Computed values

We ran LDA on r2SCAN+rVV10 geometries on a slab of Pca2_1 Hf0.5Zr0.5O2(111) in contact on both sides with the (111) surface of short-circuited platinum electrodes (6 cation planes thick, ordered alloy, fcc Pt strained to fit the film, abrupt single-domain model, polarization counted from cubic fluorite, with 1/2 O added for each outermost cation at its top interface, polarized away from the top interface) (remark: the same calculation in HSE06 missed its lab check; an electrode reconstructed) and found that its electron barrier height for polarization directed away from the interface is 2.76 eV, its E_C − E_F at the interface that the polarisation points towards is 2.07 eV, its hole barrier height for polarization directed away from the interface is 1.19 eV and its hole Schottky barrier height with polarization pointing toward the interface is 1.88 eV. When a shorted capacitor of polar (Pca21) Hf0.5Zr0.5O2 (001) between Ti-ended TiN(111) electrodes (8 cation planes thick, ordered alloy, rock-salt TiN strained to fit the film, abrupt single-domain model, polarization counted from cubic fluorite, with Zr in place of all the outermost cations at its top interface, polarized toward the top interface) is calculated with TASK on r2SCAN+rVV10 geometries (remark: the same calculation in HSE06 missed its lab check; electrons in the film probably pin an interface's barrier), the electron barrier height for polarization directed away from the interface is 1.06 eV, the E_C − E_F at the interface that the polarisation points towards is 0.38 eV, the hole barrier height for polarization directed away from the interface is 4.27 eV and the hole Schottky barrier height with polarization pointing toward the interface is 4.95 eV. When a shorted capacitor of polar (Pca21) Hf0.5Zr0.5O2 (001) on Ti-ended TiN(111) and under RuAl(110) (8 cation planes thick, ordered alloy, rock-salt TiN and CsCl-type RuAl strained to fit the film, abrupt single-domain model, polarization counted from cubic fluorite, polarized away from the top interface) is calculated with HSE06 band edges on the r2SCAN+rVV10 line-up (remark: this method missed its lab check; the film became distorted at an interface), the electron barrier height for polarization directed away from the interface is 1.94 eV, the E_C − E_F at the interface that the polarisation points towards is 0.80 eV, the hole barrier height for polarization directed away from the interface is 3.78 eV and the hole Schottky barrier height with polarization pointing toward the interface is 4.92 eV. When a shorted capacitor of tetragonal (P4mm) KNbO3 (001) between Ir-ended IrAl(001) electrodes (16 cation planes thick, ending in NbO2 below and KO above, CsCl-type IrAl strained to fit the film, abrupt single-domain model, polarized toward the top interface) is calculated with RPBE on r2SCAN+rVV10 geometries (remark: the same calculation in HSE06 missed its lab check; the electrode is strained by up to 6.1%; sensitive to the k-mesh; carriers spilled into the film in r2SCAN+rVV10, so barriers and fields reflect a pinned band edge, not the interface), the electron barrier height for polarization directed away from the interface is 0.06 eV, the E_C − E_F at the interface that the polarisation points towards is -0.32 eV, the hole barrier height for polarization directed away from the interface is 1.58 eV and the hole Schottky barrier height with polarization pointing toward the interface is 1.96 eV.